DFT results

orthorhombic Y₂Pt₅Cu₅ (Pmmm), neutral hydrogen interstitial, 24-site supercell, all Δμ = 0 relative to the elemental phases
functional: GGA-PBEsol
formation energy: 0.16 eV

Sc3GeS2 (Immm), (001) surface, 11.2 Å film
functional: HSE
work function Φ: 2.48 eV

cubic Ti₂Ni (Fd3̄m), platinum substituting for nickel, 1 of 8 replaced
functional: MS1
remark: doubtful: it includes the strain energy of another functional's geometry
substitution energy E_sub: -1.58 eV

cubic Pb₂AlBiO₆ (Fm3̄m)
functional: BLYP+D3(BJ)
theoretical band gap: 0.00 eV

orthorhombic Sn₅GeSi₆C₄ (Fmm2)
functional: GGA-PBEsol
N(E) within ~0.4 eV of EF: 0.265 states/eV per atom
alloy formation enthalpy from the Pmm2 parent compounds Ge₃Si₃C₂ and Sn₃Si₃C₂: 23.68 meV per atom

V5MnSi2 (P-4m2)
functional: r²SCAN
unit-cell parameter a: 4.609 Å
c: 4.632 Å

rock-salt tin telluride, cadmium substituting for tin, 1 of 16 replaced
functional: r²SCAN
unit-cell parameter a: 6.351 Å
⟨d⟩ from the doped site to its 6 NNs: 3.110 Å
ΔV/V (per-atom volumes): -0.915 %

cubic ZrCo₄Au (F4̄3m), platinum substituting for cobalt, 1 of 16 replaced
functional: r²SCAN
substitution energy E_sub: -0.90 eV

BaPdN (P42/mmc), neutral H interstitial, 24-atom cell
functional: GGA-PBEsol
N(E) within ~0.4 eV of EF: 0.429 states/eV per atom

tetragonal Ti₈N₄O (P4̄m2), neutral titanium-site vacancy (next to 3 N), 26-site supercell, all Δμ = 0 relative to the elemental phases
functional: r²SCAN
formation energy: 3.00 eV

ZrTe3 (P21/m), P substituting for Te (site 3 of 3), 1 in 24
functional: PET-OMat-S (machine-learned potential)
remark: doubtful: it includes the strain energy of another functional's geometry
substitution energy E_sub: 1.55 eV

Sc2RhPd (P4/mmm), (110) surface, 6.8 Å film
functional: vdW-DF-cx
work function Φ: 3.42 eV

orthorhombic NiCu₃Ag₃Zn (Amm2)
functional: HSE
N(E) within ~0.4 eV of EF: 0.225 states/eV per atom

LiAuP2 (Cc), Zn substituting for Au, 1 in 10
functional: AM05
remark: doubtful: it includes the strain energy of another functional's geometry
substitution energy E_sub: 0.71 eV

AmCl3 (P63/m)
functional: HSE12s
maximum atom-resolved spin moment: 5.982 μ_B

monoclinic Sn₂Ge₃Si (Cm)
functional: GGA-PBEsol
Hill-averaged shear modulus GH: 37.24 GPa
Young's modulus (Voigt–Reuss–Hill average): 92.48 GPa
Poisson's ratio (Voigt–Reuss–Hill average): 0.241
longitudinal wave velocity of the polycrystalline aggregate: 4.597 km s⁻¹
vt (polycrystal): 2.683 km s⁻¹
elastic-constant Debye temperature TD: 299.6 K

tetragonal Sc₄NiIn₃ (P4/mmm)
functional: BLYP
N(E) within ~0.4 eV of EF: 0.782 states/eV per atom
maximum atom-resolved spin moment: 0.000 μ_B

SrIrSi (P213), As substituting for Si, 1 in 8
functional: optPBE-vdW
N(E) within ~0.4 eV of EF: 0.561 states/eV per atom

triclinic CrGe₂F₆ (P1̄)
functional: HSE
theoretical largest Eg near the Fermi energy: 3.308 eV
theoretical occupied-unoccupied gap: 3.308 eV
maximum atom-resolved spin moment: 3.357 μ_B

GdTaO4 (P2/c)
functional: HLE17
maximum atom-resolved spin moment: 6.661 μ_B

triclinic Zr₂Cu₂P₃ (P1̄)
functional: r²SCAN
unit-cell parameter a: 3.674 Å
unit-cell edge length b: 7.001 Å
c: 9.218 Å

rhombohedral LaYBiTe (R3m), neutral bismuth-on-yttrium antisite, 52-site supercell, all Δμ = 0 relative to the elemental phases
functional: GGA-PBEsol
formation energy: 2.88 eV

trigonal Sc₆PtSn₂ (P31m), neutral native platinum interstitial, 27-site supercell
functional: r²SCAN
maximum displacement of a host atom from its unrelaxed position: 0.700 Å

hexagonal La₅Si₃O (P6₃/mcm), sulfur substituting for oxygen, 1 of 4 replaced
functional: SevenNet-l3i5 (machine-learned potential)
substitution energy E_sub: 1.80 eV

B-tantalum pentoxide (C2/c), selenium substituting for tantalum, 1 of 12 replaced
functional: SevenNet-0+D3(BJ) (machine-learned potential)
substitution energy E_sub: 8.48 eV

DyCd (Pm-3m)
functional: HSE
net magnetization: 2.51 μB per atom

rhombohedral LaYSeS (R3m), hafnium substituting for yttrium, 1 of 7 replaced
functional: HSE
substitution energy E_sub: 2.14 eV

spinel zinc gallate
functional: HSE
theoretical largest Eg near the Fermi energy: 4.383 eV
theoretical occupied-unoccupied gap: 4.383 eV

tetragonal V₄CrMn₃ (P4/mmm)
functional: HSE
theoretical band gap: 0.00 eV

Mg₂MnI₆, neutral manganese-site vacancy in a sheet, 36-site supercell
functional: HISS
conduction band minimum below the vacuum level: 7.03 eV

monoclinic V₃Se₃S (Cm)
functional: MS-PBEl
remark: doubtful: it includes the strain energy of another functional's geometry
formation enthalpy: -0.92 eV per atom

Zr2Co2Sn (P4/mbm), (101) surface, 11.9 Å film
functional: r²SCAN
work function Φ: 3.59 eV